DFT results

* amorphous HfO2 with 6.7 OH per nm², reaction MoCl5 → MoCl4* + Cl* at a full inhibitor layer of ethanol (bound by EtOH + OH* → C2H5O* + H2O; 5.9 per nm²), less one molecule per cell,, 1.19 nm² cell: HSE06-D3(BJ)//r2SCAN+rVV10 (remark: not checked against measurements; its electronic state is in doubt; one patch of a glass that a learned potential made) energy of the transition state with respect to the separated reactants 1.14 eV, activation energy E$_{a}$ referenced to the adsorbed state 1.92 eV, change in transition-state energy due to the inhibitor (inhibited − uninhibited, most favorable site on each) 4.04 eV
* TiN (100), bare, reaction MoCl5 → MoCl4* + Cl* at a full inhibitor layer of CF3COOH (bound by CF3COOH → C2O2F3* + ½ H2; 5.6 per nm²), supercell area of 1.78 nm²: r2SCAN+rVV10 (remark: not checked against measurements; from a constrained structure, not a true saddle) energy of the transition state with respect to the separated reactants 1.94 eV, activation energy E$_{a}$ referenced to the adsorbed state 2.30 eV, change in transition-state energy due to the inhibitor (inhibited − uninhibited, most favorable site on each) 7.57 eV